Computed values

Compound	Symmetry	Case	Method	Remark	Result
cubic CaSiO3 perovskite	No. 221	Se dopant on an O site, 1 out of 24	MGGAC	-	theoretical widest gap near the Fermi level 3.716 eV; theoretical gap between filled and empty levels 3.716 eV
A15 Mo3Ir	-	Sn dopant on an Ir site, 1 out of 8	SCAN+rVV10	-	substitution energy 1.00 eV
Sc2Ge3S3Te3	No. 160	Pb dopant on a Sc site (3-fold site), 1 out of 6	r²SCAN+rVV10	-	density of states within about 0.4 eV of the Fermi level 0.134 states/eV per atom
Y2AgNi3Ge4	No. 21	Al dopant on a Ge site (site 2 of 3), 1 out of 12	SCAN+rVV10	doubtful: it includes the strain energy of another functional's geometry	substitution energy -0.21 eV
IrPd8	I4/mmm	(001) surface, 3.9 Å film	DFT (PBEsol)	-	surface energy 1.98 J/m²
LaAuZnAs2	P3m1	neutral Zn vacancy, 45-atom cell	TASK	-	density of states within about 0.4 eV of the Fermi level 0.136 states/eV per atom
Cd2SnGeP2As2	No. 5	-	SCAN	doubtful: it includes the strain energy of another functional's geometry	energy of mixing from CdSnPAs and CdGePAs in the I212121 structure 3.239 meV/atom
Ru3NiAl4	No. 47	Co dopant on a Ni site, 1 out of 4	r²SCAN+SOC	-	density of states within about 0.4 eV of the Fermi level 0.591 states/eV per atom
TiVCl6	C2/m	Zr substituting for V, 1 in 4	r²SCAN+D3(BJ)	-	lattice constant a 6.178 Å; lattice constant b 10.71 Å; lattice constant c 5.903 Å; mean distance from the doped site to its 6 nearest neighbours 2.484 Å; change in volume per atom 1.708 %
TiGeSe6	No. 2	Y dopant on a Ti site, 1 out of 4	r²SCAN+D3(BJ)	-	substitution energy -0.32 eV
Cd3STe2(100) surface	No. 44	11.1 Å thick	DFT (PBEsol)	-	theoretical band gap 1.34 eV
Na3CrCl6	No. 163	-	DFT (r2SCAN)	-	lattice constant a 6.798 Å; lattice constant c 12.04 Å